Calculated properties

## Nb3Se5 [P1]
r²SCAN results
orbital-resolved DOS at EF for Nb 4d (eV⁻¹ per Nb atom): 0.20
orbital-resolved DOS at EF for Se 4p (eV⁻¹ per Se atom): 0.030

## LiTeI4 [Cccm]
r2SCAN+rVV10 results
orbital-resolved DOS at EF for Te 5s (eV⁻¹ per Te atom): 0.022
orbital-resolved DOS at EF for Te 5p (eV⁻¹ per Te atom): 0.38
orbital-resolved DOS at EF for I 5p (eV⁻¹ per I atom): 0.11